Calculated properties

According to B3LYP, an I-for-Se substitution (next to 3 Ti) in TiSn2S2Se4 (P-3m1) (1/16 substitution) has a calculated maximum bandgap in the neighbourhood of the Fermi energy of 0.456 eV and a calculated highest occupied to lowest unoccupied eigenvalue gap of 0.000 eV. At the HSE06 level, a neutral native Mg interstitial in MgAuF5 (P-1) (28-atom supercell) (remark: doubtful) shows a calculated maximum bandgap in the neighbourhood of the Fermi energy of 2.014 eV. According to HSE06+D3(BJ), a neutral O interstitial in Ca2PbI6 (P-31m) (27-atom cell) has a calculated maximum bandgap in the neighbourhood of the Fermi energy of 3.002 eV and a calculated highest occupied to lowest unoccupied eigenvalue gap of 3.002 eV. At the HSE06 level, a neutral Ba vacancy defect (8-fold site) in Ba2SiSe4 (Ama2) (28-atom supercell) (remark: doubtful: a label or description may not fit the structure that was computed) shows a calculated maximum bandgap in the neighbourhood of the Fermi energy of 2.562 eV, a calculated highest occupied to lowest unoccupied eigenvalue gap of 0.000 eV, a total spin moment m_s of the cell of 2 Bohr magnetons and a maximum atom-resolved spin moment of 0.439 Bohr magnetons. At the r2SCAN level, Na substituting for Cu (site 2 of 2) in Cu2ZnSnS4 (I-4) (1 in 8) shows a calculated maximum bandgap in the neighbourhood of the Fermi energy of 0.549 eV and a calculated highest occupied to lowest unoccupied eigenvalue gap of 0.549 eV. At the HSE06 level, a neutral Mg vacancy defect (site 1 of 2) in Mg2RuFeO6 (R3) (40-atom supercell) (remark: doubtful) shows a calculated maximum bandgap in the neighbourhood of the Fermi energy of 1.104 eV, a calculated highest occupied to lowest unoccupied eigenvalue gap of 0.490 eV, a total spin moment m_s of the cell of 10 Bohr magnetons and a maximum atom-resolved spin moment of 4.127 Bohr magnetons. At the r2SCAN0 level, a Cs-for-Ba substitution in BaCu2O2 (I4_1/amd) (1/6 substitution) shows a calculated maximum bandgap in the neighbourhood of the Fermi energy of 1.750 eV, a calculated highest occupied to lowest unoccupied eigenvalue gap of 1.552 eV, a total spin moment m_s of the cell of 1 Bohr magnetons and a maximum atom-resolved spin moment of 0.231 Bohr magnetons. According to HSE06, a Bi-for-Te substitution in Mg2Cd2Se3Te (R3m) (1/4 substitution) (remark: doubtful: a missing or small moment may come from starting with too little spin, or none) has a calculated maximum bandgap in the neighbourhood of the Fermi energy of 0.441 eV, a total spin moment m_s of the cell of 0.000 Bohr magnetons and a maximum atom-resolved spin moment of 0.000 Bohr magnetons.